Calculated properties

crystal  space group  case  functional  isomer shift against a source in SmPd3 (Gd) [mm/s]  quadrupole coupling (Gd) [mm/s]  field gradient Vzz (Gd) [×10²¹ V/m²]  field gradient's asymmetry (Gd)
CsGdO2  R-3m  155Gd Mössbauer spectrum  r²SCAN  0.52  9.28  21.1  0.00
GdZnTl  P63/mmc  155Gd Mössbauer spectrum  r²SCAN  0.54  -2.60  -5.91  0.00
GdCrOSe2  C2/m  155Gd Mössbauer spectrum  r²SCAN  0.59  8.07  18.3  0.12
GdCoC2  Amm2  155Gd Mössbauer spectrum  r²SCAN  0.52  -2.76  -6.26  0.60